Compound & Symmetry & System & Method & Remark & Result & observed \\
\hline
tetragonal SnTi$_2$CaS$_6$ & P4/mmm & - & PET-OMAD-S (machine-learned potential) & - & atomic volume 21 Å³ per atom & - \\
HfZr3N4 & P-6m2 & - & PBE & - & cell length a 3.182 Å; c 10.97 Å; calculated density 8.773 g cm⁻³; mean nearest-neighbor separation 2.287 Å & - \\
InGaSe2 & - & sheet, +2.25% biaxial strain in its plane & r²SCAN & doubtful & E$_{vac}$ − E$_{CBM}$ 4.6 eV & - \\
tetragonal Al$_2$YTiO$_6$ & P4/mmm & - & MACE-MPA-0 (machine-learned potential) & - & G$_H$ 105.8 GPa; isotropic Young's modulus in the Voigt–Reuss–Hill (VRH) scheme 271.0 GPa; single-crystal elastic constant C11 389.8 GPa; single-crystal elastic constant C12 120.4 GPa; single-crystal elastic constant C13 117.8 GPa; single-crystal elastic constant C33 367.1 GPa & - \\
cubic ZrC & Fm$\bar{3}$m & using the NbC cell parameters & PBEsol & - & mean density of states in a window of roughly ±0.2 eV centred on E$_F$ 0.135 states/eV per atom & - \\
Ta & Im-3m & - & RPBE & - & K$_0$ 187 GPa & bulk modulus 200 GPa (bcc) \\
Mn5Co4Pd & P4/mmm & - & PET-OMat-S (machine-learned potential) & - & min. optical phonon freq. at Γ (imag. as negative) 76.29 cm⁻¹ & - \\
antiperovskite InMn$_3$C & Pm$\bar{3}$m & - & PBE & - & mean density of states in a window of roughly ±0.2 eV centred on E$_F$ 1.049 states/eV per atom; spin polarization around the Fermi energy -54.63 %; max. atomic spin moment m$_s$ 2.079 μ_B & - \\
rhombohedral GeSi$_4$C$_5$ & R3m & using the SnSi$_4$C$_5$ cell parameters & PBEsol & - & electron effective mass m* 0.31 m_0 & - \\
monoclinic CuNa$_2$F$_4$ & P2$_1$/c & +0.75% biaxial strain parallel to (100) & PBEsol & doubtful & electron effective mass m* 4.32 m_0 & - \\
tetragonal InTlI$_2$ & P4/mmm & - & RPBE & - & calculated minimum vertical band gap 1.986 eV & - \\
NaNbS2 & P63/mmc & +3% biaxial strain in the (10-10) plane & PET-OMAD-S (machine-learned potential) & - & min. optical phonon freq. at Γ (imag. as negative) 43.74 cm⁻¹ & - \\
orthorhombic AlLuO$_3$ & Imma & - & r²SCAN & - & enthalpy of formation -3.6 eV atom⁻¹ & - \\
trigonal B$_3$AlN$_2$As$_2$ & P3m1 & - & r²SCAN & - & enthalpy of formation -0.3 eV atom⁻¹ & - \\
rhombohedral Ru$_4$GeSi$_3$ & R3 & - & BLYP & - & enthalpy of formation -0.3 eV atom⁻¹ & - \\
tetragonal Ti$_3$BaO$_6$ & P4/mmm & - & PBE & doubtful: it includes the strain energy of another functional's geometry & enthalpy of formation -2.8 eV atom⁻¹ & - \\